Calculated properties

When gaseous TiClI (name: chloroiodotitanium) is calculated with G0W0@ωB97X-D3(BJ)//ωB97X-D3(BJ) (remark: not checked against measurements), the ionisation energy of occupied level 1, counted from the highest, degenerate levels grouped is 8.6 eV, the ionisation energy of occupied level 2, counted from the highest, degenerate levels grouped is 9.8 eV, the ionisation energy of occupied level 3, counted from the highest, degenerate levels grouped is 10.1 eV, the ionisation energy of occupied level 4, counted from the highest, degenerate levels grouped is 10.8 eV, the ionisation energy of occupied level 5, counted from the highest, degenerate levels grouped is 10.9 eV and the ionisation energy of occupied level 6, counted from the highest, degenerate levels grouped is 12.0 eV.
When gaseous CrO(OH) (name: hydroxooxochromium) is calculated with G0W0@ωB97X-D3(BJ)//ωB97X-D3(BJ) (remark: not checked against measurements), the ionisation energy of occupied level 1, counted from the highest, degenerate levels grouped is 8.9 eV, the ionisation energy of occupied level 2, counted from the highest, degenerate levels grouped is 10.6 eV, the ionisation energy of occupied level 3, counted from the highest, degenerate levels grouped is 10.6 eV, the ionisation energy of occupied level 4, counted from the highest, degenerate levels grouped is 12.0 eV, the ionisation energy of occupied level 5, counted from the highest, degenerate levels grouped is 12.1 eV and the ionisation energy of occupied level 6, counted from the highest, degenerate levels grouped is 12.3 eV.
We ran G0W0@ωB97X-D3(BJ)//ωB97X-D3(BJ) on gaseous VBr (name: vanadium monobromide) (remark: not checked against measurements) and found that its ionisation energy of occupied level 1, counted from the highest, degenerate levels grouped is 7.5 eV, its ionisation energy of occupied level 2, counted from the highest, degenerate levels grouped is 8.4 eV, its ionisation energy of occupied level 3, counted from the highest, degenerate levels grouped is 9.5 eV, its ionisation energy of occupied level 4, counted from the highest, degenerate levels grouped is 9.8 eV, its ionisation energy of occupied level 5, counted from the highest, degenerate levels grouped is 10.3 eV and its ionisation energy of occupied level 6, counted from the highest, degenerate levels grouped is 10.7 eV.
We ran G0W0@ωB97X-D3(BJ)//ωB97X-D3(BJ) on gaseous GaCl3(py) (name: trichloro(pyridine)gallium) and found that its ionisation energy of occupied level 1, counted from the highest, degenerate levels grouped is 10.9 eV.
We ran G0W0@ωB97X-D3(BJ)//ωB97X-D3(BJ) on gaseous Nb(NEt2)2 (name: bis(diethylamido)niobium) (remark: not checked against measurements) and found that its ionisation energy of occupied level 1, counted from the highest, degenerate levels grouped is 5.9 eV, its ionisation energy of occupied level 2, counted from the highest, degenerate levels grouped is 6.1 eV, its ionisation energy of occupied level 3, counted from the highest, degenerate levels grouped is 6.2 eV, its ionisation energy of occupied level 4, counted from the highest, degenerate levels grouped is 7.9 eV, its ionisation energy of occupied level 5, counted from the highest, degenerate levels grouped is 8.5 eV and its ionisation energy of occupied level 6, counted from the highest, degenerate levels grouped is 10.6 eV.
When gaseous HfF(NMe2)3 (name: tris(dimethylamido)fluorohafnium) is calculated with G0W0@ωB97X-D3(BJ)//ωB97X-D3(BJ) (remark: not checked against measurements), the ionisation energy of occupied level 1, counted from the highest, degenerate levels grouped is 8.4 eV, the ionisation energy of occupied level 2, counted from the highest, degenerate levels grouped is 11.2 eV, the ionisation energy of occupied level 3, counted from the highest, degenerate levels grouped is 13.1 eV, the ionisation energy of occupied level 4, counted from the highest, degenerate levels grouped is 13.1 eV, the ionisation energy of occupied level 5, counted from the highest, degenerate levels grouped is 13.6 eV and the ionisation energy of occupied level 6, counted from the highest, degenerate levels grouped is 13.8 eV.
When gaseous AlMeF2 (name: difluoro(methyl)aluminium) is calculated with G0W0@ωB97X-D3(BJ)//ωB97X-D3(BJ), the ionisation energy of occupied level 1, counted from the highest, degenerate levels grouped is 12.1 eV.
When gaseous PEt (name: ethylphosphorus) is calculated with G0W0@ωB97X-D3(BJ)//ωB97X-D3(BJ) (remark: not checked against measurements), the ionisation energy of occupied level 1, counted from the highest, degenerate levels grouped is 9.1 eV, the ionisation energy of occupied level 2, counted from the highest, degenerate levels grouped is 10.6 eV, the ionisation energy of occupied level 3, counted from the highest, degenerate levels grouped is 11.3 eV, the ionisation energy of occupied level 4, counted from the highest, degenerate levels grouped is 13.2 eV, the ionisation energy of occupied level 5, counted from the highest, degenerate levels grouped is 13.6 eV and the ionisation energy of occupied level 6, counted from the highest, degenerate levels grouped is 14.4 eV.
When gaseous RuF6 (name: ruthenium hexafluoride) is calculated with G0W0@ωB97X-D3(BJ)//ωB97X-D3(BJ) (remark: not checked against measurements), the ionisation energy of occupied level 1, counted from the highest, degenerate levels grouped is 13.8 eV, the ionisation energy of occupied level 2, counted from the highest, degenerate levels grouped is 14.8 eV, the ionisation energy of occupied level 3, counted from the highest, degenerate levels grouped is 15.2 eV, the ionisation energy of occupied level 4, counted from the highest, degenerate levels grouped is 15.6 eV, the ionisation energy of occupied level 5, counted from the highest, degenerate levels grouped is 16.0 eV and the ionisation energy of occupied level 6, counted from the highest, degenerate levels grouped is 16.7 eV.
We ran G0W0@ωB97X-D3(BJ)//ωB97X-D3(BJ) on gaseous Hf(NCO)3 (name: tris(isocyanato)hafnium) (remark: not checked against measurements) and found that its ionisation energy of occupied level 1, counted from the highest, degenerate levels grouped is 7.7 eV, its ionisation energy of occupied level 2, counted from the highest, degenerate levels grouped is 11.4 eV, its ionisation energy of occupied level 3, counted from the highest, degenerate levels grouped is 11.7 eV, its ionisation energy of occupied level 4, counted from the highest, degenerate levels grouped is 16.1 eV, its ionisation energy of occupied level 5, counted from the highest, degenerate levels grouped is 16.2 eV and its ionisation energy of occupied level 6, counted from the highest, degenerate levels grouped is 16.4 eV.
We ran G0W0@ωB97X-D3(BJ)//ωB97X-D3(BJ) on gaseous NiHBr (name: bromohydridonickel) (remark: not checked against measurements) and found that its ionisation energy of occupied level 1, counted from the highest, degenerate levels grouped is 10.4 eV, its ionisation energy of occupied level 2, counted from the highest, degenerate levels grouped is 10.6 eV, its ionisation energy of occupied level 3, counted from the highest, degenerate levels grouped is 10.6 eV, its ionisation energy of occupied level 4, counted from the highest, degenerate levels grouped is 11.1 eV, its ionisation energy of occupied level 5, counted from the highest, degenerate levels grouped is 11.3 eV and its ionisation energy of occupied level 6, counted from the highest, degenerate levels grouped is 12.2 eV.
When gaseous SbH2(SiH3) (name: dihydrido(silyl)antimony) is calculated with G0W0@ωB97X-D3(BJ)//ωB97X-D3(BJ), the ionisation energy of occupied level 1, counted from the highest, degenerate levels grouped is 9.3 eV.
We ran G0W0@ωB97X-D3(BJ)//ωB97X-D3(BJ) on gaseous MoCpCl(CO)3 (name: tricarbonylchloro(cyclopentadienyl)molybdenum) (remark: not checked against measurements) and found that its ionisation energy of occupied level 1, counted from the highest, degenerate levels grouped is 7.9 eV, its ionisation energy of occupied level 2, counted from the highest, degenerate levels grouped is 8.1 eV, its ionisation energy of occupied level 3, counted from the highest, degenerate levels grouped is 9.8 eV, its ionisation energy of occupied level 4, counted from the highest, degenerate levels grouped is 10.1 eV, its ionisation energy of occupied level 5, counted from the highest, degenerate levels grouped is 10.5 eV and its ionisation energy of occupied level 6, counted from the highest, degenerate levels grouped is 10.8 eV.
We ran G0W0@ωB97X-D3(BJ)//ωB97X-D3(BJ) on gaseous AlH2(NMe2) (name: (dimethylamido)dihydridoaluminium) and found that its ionisation energy of occupied level 1, counted from the highest, degenerate levels grouped is 8.8 eV.
When gaseous Me2O (name: dimethyl ether) is calculated with G0W0@ωB97X-D3(BJ)//ωB97X-D3(BJ), the ionisation energy of occupied level 1, counted from the highest, degenerate levels grouped is 10.3 eV, the ionisation energy of occupied level 2, counted from the highest, degenerate levels grouped is 12.1 eV, the ionisation energy of occupied level 3, counted from the highest, degenerate levels grouped is 13.8 eV, the ionisation energy of occupied level 4, counted from the highest, degenerate levels grouped is 14.4 eV, the ionisation energy of occupied level 5, counted from the highest, degenerate levels grouped is 16.5 eV and the ionisation energy of occupied level 6, counted from the highest, degenerate levels grouped is 16.5 eV.
When gaseous GaBr3(PMe3) (name: tribromo(trimethylphosphine)gallium) is calculated with G0W0@ωB97X-D3(BJ)//ωB97X-D3(BJ), the ionisation energy of occupied level 1, counted from the highest, degenerate levels grouped is 9.7 eV.
When gaseous Mo(NtBu)2H2 (name: bis(tert-butylimido)dihydridomolybdenum) is calculated with G0W0@ωB97X-D3(BJ)//ωB97X-D3(BJ) (remark: not checked against measurements), the ionisation energy of occupied level 1, counted from the highest, degenerate levels grouped is 9.2 eV, the ionisation energy of occupied level 2, counted from the highest, degenerate levels grouped is 9.2 eV, the ionisation energy of occupied level 3, counted from the highest, degenerate levels grouped is 10.3 eV, the ionisation energy of occupied level 4, counted from the highest, degenerate levels grouped is 10.5 eV, the ionisation energy of occupied level 5, counted from the highest, degenerate levels grouped is 10.9 eV and the ionisation energy of occupied level 6, counted from the highest, degenerate levels grouped is 11.4 eV.
We ran G0W0@ωB97X-D3(BJ)//ωB97X-D3(BJ) on gaseous Al(tBu) (name: (tert-butyl)aluminium) and found that its ionisation energy of occupied level 1, counted from the highest, degenerate levels grouped is 7.4 eV.
When gaseous LaCl (name: lanthanum monochloride) is calculated with G0W0@ωB97X-D3(BJ)//ωB97X-D3(BJ) (remark: not checked against measurements; a ground state's spin is unsure; spin-contaminated), the ionisation energy of occupied level 1, counted from the highest, degenerate levels grouped is 5.8 eV, the ionisation energy of occupied level 2, counted from the highest, degenerate levels grouped is 11.3 eV, the ionisation energy of occupied level 3, counted from the highest, degenerate levels grouped is 11.6 eV, the ionisation energy of occupied level 4, counted from the highest, degenerate levels grouped is 23.1 eV, the ionisation energy of occupied level 5, counted from the highest, degenerate levels grouped is 26.5 eV and the ionisation energy of occupied level 6, counted from the highest, degenerate levels grouped is 27.1 eV.
We ran G0W0@ωB97X-D3(BJ)//ωB97X-D3(BJ) on gaseous Pd(OH) (name: hydroxopalladium) (remark: not checked against measurements) and found that its ionisation energy of occupied level 1, counted from the highest, degenerate levels grouped is 8.9 eV, its ionisation energy of occupied level 2, counted from the highest, degenerate levels grouped is 9.1 eV, its ionisation energy of occupied level 3, counted from the highest, degenerate levels grouped is 9.1 eV, its ionisation energy of occupied level 4, counted from the highest, degenerate levels grouped is 9.8 eV, its ionisation energy of occupied level 5, counted from the highest, degenerate levels grouped is 10.4 eV and its ionisation energy of occupied level 6, counted from the highest, degenerate levels grouped is 11.0 eV.
We ran G0W0@ωB97X-D3(BJ)//ωB97X-D3(BJ) on gaseous IrBr3 (name: iridium tribromide) (remark: not checked against measurements) and found that its ionisation energy of occupied level 1, counted from the highest, degenerate levels grouped is 9.1 eV, its ionisation energy of occupied level 2, counted from the highest, degenerate levels grouped is 9.5 eV, its ionisation energy of occupied level 3, counted from the highest, degenerate levels grouped is 9.6 eV, its ionisation energy of occupied level 4, counted from the highest, degenerate levels grouped is 9.8 eV, its ionisation energy of occupied level 5, counted from the highest, degenerate levels grouped is 10.2 eV and its ionisation energy of occupied level 6, counted from the highest, degenerate levels grouped is 10.4 eV.
When gaseous ZnMePh (name: methyl(phenyl)zinc) is calculated with G0W0@ωB97X-D3(BJ)//ωB97X-D3(BJ), the ionisation energy of occupied level 1, counted from the highest, degenerate levels grouped is 9.0 eV.
We ran G0W0@ωB97X-D3(BJ)//ωB97X-D3(BJ) on gaseous SnH2(vinyl) (name: dihydrido(vinyl)tin) (remark: not checked against measurements) and found that its ionisation energy of occupied level 1, counted from the highest, degenerate levels grouped is 8.0 eV, its ionisation energy of occupied level 2, counted from the highest, degenerate levels grouped is 10.4 eV, its ionisation energy of occupied level 3, counted from the highest, degenerate levels grouped is 10.7 eV, its ionisation energy of occupied level 4, counted from the highest, degenerate levels grouped is 11.1 eV, its ionisation energy of occupied level 5, counted from the highest, degenerate levels grouped is 11.5 eV and its ionisation energy of occupied level 6, counted from the highest, degenerate levels grouped is 11.8 eV.
When gaseous RhOCl2 (name: dichlorooxorhodium) is calculated with G0W0@ωB97X-D3(BJ)//ωB97X-D3(BJ) (remark: not checked against measurements), the ionisation energy of occupied level 1, counted from the highest, degenerate levels grouped is 10.6 eV, the ionisation energy of occupied level 2, counted from the highest, degenerate levels grouped is 10.8 eV, the ionisation energy of occupied level 3, counted from the highest, degenerate levels grouped is 10.9 eV, the ionisation energy of occupied level 4, counted from the highest, degenerate levels grouped is 10.9 eV, the ionisation energy of occupied level 5, counted from the highest, degenerate levels grouped is 11.1 eV and the ionisation energy of occupied level 6, counted from the highest, degenerate levels grouped is 12.0 eV.